Simulation summary

Formula & Space group & Functional & Average hole effective mass [mₑ] \\
\hline
Ca2InS2Br3 & C2/m & r²SCAN+rVV10, averaged at 300 K & 1.26 \\